Computed values

Within PET-OMAD-S (machine-learned potential), Sc4AsSeS2 (space group Cmmm) is found to have an E_mix (ref. Sc4AsSe3 and Sc4AsS3, both Cmmm) of 11.24 meV atom⁻¹.